DFT results

amorphous In-Ga-Zn oxide (In:Ga:Zn = 10:1:1), Ga atom (bonded to 4 O at 1.80 to 1.87 Å), defect-free, quenched sample 6 by r²SCAN with semicore states (remark: such values missed their lab check; a learned potential made the glass) → ⁷¹Ga quadrupolar coupling constant C_Q 16.7 MHz
amorphous In-Ga-Zn-O (In:Ga:Zn = 1:2:1), Ga atom (bonded to 4 O; 3.58 Å from the defect) at an O vacancy with one H 2.3 Å away (charge -1; as H on metal; the missing O was bonded to 1 In, 2 Ga and 1 Zn; the metals nearest to the vacant site are Ga at 1.6 Å, In at 1.7 Å, Ga at 2.5 Å, Zn at 2.6 Å and In at 3.7 Å) by r2SCAN meta-GGA (remark: such values missed their lab check; a learned potential made the glass; metals trap two of the electrons, and in HSE06 such forms are almost never as stable as charge +1) → ⁷¹Ga quadrupolar coupling constant C_Q 23.7 MHz, asymmetry parameter of the nuclear quadrupole interaction 0.35
Ga2O3 in the amorphous state, Ga atom (bonded to 4 O; 3.68 Å from the defect) at an O vacancy holding two H (charge 0; as two H on metals; the missing O was bonded to 3 Ga; nearest metals Ga at 1.7 Å, Ga at 2.1 Å, Ga at 2.9 Å, Ga at 3.2 Å and Ga at 3.5 Å) by LAK on r²SCAN geometries (remark: such values missed their lab check; a learned potential made the glass) → ⁷¹Ga quadrupolar coupling constant C_Q -25.9 MHz
amorphous In-Ga-Zn-O (In:Ga:Zn = 2:3:1), Ga atom (bonded to 5 O; 3.16 Å from the defect) at an O vacancy (charge 0; the missing O was bonded to 1 In and 2 Ga; nearest metals Ga at 1.6 Å, In at 1.7 Å, Ga at 2.8 Å, Ga at 3.2 Å and Ga at 3.6 Å) by r2SCAN meta-GGA (remark: such values missed their lab check; a learned potential made the glass; includes a lasting rearrangement of the glass) → ⁷¹Ga quadrupolar coupling constant C_Q 14.8 MHz, asymmetry parameter of the nuclear quadrupole interaction 0.59
amorphous Ga-Zn oxide (Ga:Zn = 5:1), Ga atom (bonded to 4 O; 3.36 Å from the defect) at interstitial H (charge +1; as a hydroxyl; nearest metals Ga at 2.4 Å, Ga at 2.5 Å, Ga at 2.9 Å, Ga at 3.1 Å and Zn at 3.3 Å) by HSE06 on r²SCAN geometries (remark: such values missed their lab check; a learned potential made the glass; the sign means little, as η is near 1) → ⁷¹Ga quadrupolar coupling constant C_Q 19.3 MHz
a-GaZnO (Ga:Zn = 1:5), Ga atom (neighbours O at 1.81, 1.82 and 1.82 Å; H at 1.74 Å; nearest metal Ga at 3.03 Å; 1.74 Å from the defect) at an O vacancy holding one H (charge +1; as H on metal; the missing O was bonded to 2 Ga and 1 Zn; nearest metals Ga at 1.9 Å, Ga at 2.0 Å, Zn at 2.6 Å, Zn at 3.0 Å and Zn at 3.4 Å) by r2SCAN meta-GGA (remark: such values missed their lab check; a learned potential made the glass) → ⁷¹Ga quadrupolar coupling constant C_Q 29.0 MHz, asymmetry parameter of the nuclear quadrupole interaction 0.51
a-GaZnO (Ga:Zn = 2:1), Ga atom (bonded to 4 O at 1.80 to 1.90 Å), quenched, defect-free, sample ID 7 by LAK on r²SCAN geometries (remark: such values missed their lab check; a learned potential made the glass) → ⁷¹Ga quadrupolar coupling constant C_Q -13.1 MHz
amorphous In-Ga-Zn-O (In:Ga:Zn = 3:2:1), Ga atom (bonded to 4 O; 3.42 Å from the defect) at an O vacancy holding one H (charge +1; as H on metal; the missing O was bonded to 1 In, 2 Ga and 1 Zn; nearest metals Ga at 1.8 Å, In at 2.0 Å, Ga at 2.6 Å, Zn at 3.1 Å and Ga at 3.2 Å) by LAK on r²SCAN geometries (remark: such values missed their lab check; a learned potential made the glass; the sign means little, as η is near 1) → ⁷¹Ga quadrupolar coupling constant C_Q -10.5 MHz
InGaZnO4 in the amorphous state, Ga atom (bonded to 4 O; 2.81 Å from the defect) at an O vacancy with one H 4.2 Å away (charge -1; as H on metal; the missing O was bonded to 2 In, 1 Ga and 1 Zn; the metals nearest to the vacant site are In at 1.6 Å, In at 2.0 Å, Zn at 2.2 Å, Ga at 3.3 Å and Ga at 3.4 Å) by LAK on r²SCAN geometries (remark: such values missed their lab check; a learned potential made the glass; metals trap two of the electrons, and in HSE06 such forms are almost never as stable as charge +1) → ⁷¹Ga quadrupolar coupling constant C_Q 24.4 MHz
a-InGaO (In:Ga = 1:5), Ga atom (bonded to 4 O; 3.86 Å from the defect) at an O vacancy (charge +2; the missing O was bonded to 3 Ga; nearest metals Ga at 2.2 Å, Ga at 2.3 Å, Ga at 2.3 Å, Ga at 3.4 Å and In at 3.4 Å) by r2SCAN meta-GGA (remark: such values missed their lab check; a learned potential made the glass) → ⁷¹Ga quadrupolar coupling constant C_Q -14.4 MHz, asymmetry parameter of the nuclear quadrupole interaction 0.73
a-InGaO (In:Ga = 1:2), Ga atom (bonded to 5 O; 2.36 Å from the defect) at an O vacancy holding two H (charge +2; as one H on metal and a hydroxyl; the missing O was bonded to 1 In and 2 Ga; nearest metals Ga at 1.9 Å, In at 2.2 Å, Ga at 2.5 Å, Ga at 2.8 Å and Ga at 3.6 Å) by LAK on r²SCAN geometries (remark: such values missed their lab check; a learned potential made the glass) → ⁷¹Ga quadrupolar coupling constant C_Q 11.4 MHz
a-InGaO (In:Ga = 2:1), Ga atom (with a share of the trapped electrons; neighbours O at 1.90, 1.96, 2.02 and 2.07 Å; nearest metal In at 2.71 Å; 4.5 Å from the defect) at interstitial H (charge -1; as a hydroxyl; nearest metals Ga at 2.3 Å, Ga at 2.4 Å, In at 2.6 Å, In at 2.8 Å and Ga at 3.0 Å) by HSE06 on r²SCAN geometries (remark: such values missed their lab check; a learned potential made the glass; it may ionize in a larger cell; metals trap two of the electrons, and in HSE06 such forms are almost never as stable as charge +1; includes a lasting rearrangement of the glass) → ⁷¹Ga quadrupolar coupling constant C_Q 6.0 MHz, asymmetry parameter of the nuclear quadrupole interaction 0.16
amorphous In-Ga-Zn-O (In:Ga:Zn = 3:1:2), Ga atom (neighbours O at 1.83, 1.87, 2.00 and 2.11 Å; H at 1.71 Å; nearest metal In at 2.87 Å; 1.71 Å from the defect) at an O vacancy holding one H (charge +1; as H on metal; the missing O was bonded to 3 In and 1 Ga; nearest metals Ga at 1.9 Å, In at 2.2 Å, In at 2.3 Å, In at 2.7 Å and Zn at 3.0 Å) by r2SCAN meta-GGA (remark: such values missed their lab check; a learned potential made the glass) → ⁷¹Ga quadrupolar coupling constant C_Q -20.6 MHz, asymmetry parameter of the nuclear quadrupole interaction 0.64
amorphous In-Ga-Zn oxide (In:Ga:Zn = 2:1:2), Ga atom (bonded to 4 O; to 5 O without the defect; 2.86 Å from the defect) at interstitial H (charge +1; as a hydroxyl; nearest metals Zn at 2.3 Å, Ga at 2.5 Å, Zn at 2.5 Å, In at 2.7 Å and Ga at 2.9 Å) by r2SCAN meta-GGA (remark: such values missed their lab check; a learned potential made the glass; the sign means little, as η is near 1) → ⁷¹Ga quadrupolar coupling constant C_Q 14.7 MHz, asymmetry parameter of the nuclear quadrupole interaction 0.98
amorphous In-Ga-Zn-O (In:Ga:Zn = 1:3:6), Ga atom (bonded to 4 O at 1.84 to 1.89 Å), quenched, defect-free, sample ID 5 by LAK on r²SCAN geometries (remark: such values missed their lab check; a learned potential made the glass) → ⁷¹Ga quadrupolar coupling constant C_Q 20.9 MHz
amorphous In-Ga-Zn-O (In:Ga:Zn = 3:1:1), Ga atom (bonded to 4 O; 3.21 Å from the defect) at interstitial H (charge -1; as a hydroxyl; nearest metals In at 2.4 Å, In at 2.7 Å, In at 2.7 Å, In at 3.0 Å and Ga at 3.2 Å) by r2SCAN meta-GGA (remark: such values missed their lab check; a learned potential made the glass; the structure isn't a minimum in HSE06; it may ionize in a larger cell; metals trap two of the electrons, and in HSE06 such forms are almost never as stable as charge +1; the sign means little, as η is near 1) → ⁷¹Ga quadrupolar coupling constant C_Q -19.7 MHz, asymmetry parameter of the nuclear quadrupole interaction 0.92